Task: estimate the DFT (r2SCAN) result for the (10-10) surface of HgBi2 [P-3m1] (15.6 Å film).
Answer: avg. NN distance r_NN 3.013 Å, slab thickness between the outermost nuclei 13.82 Å and shortest nearest-neighbor distance 2.959 Å

Q: What does r2SCAN+rVV10 give for an isolated sheet of orthorhombic PbSnTe₂ [Amm2, No. 38] (2 layers)?
A: The avg. NN distance r_NN is 2.949 Å, the thickness between the outermost atoms is 9.374 Å and the average layer spacing d_avg is 6.334 Å.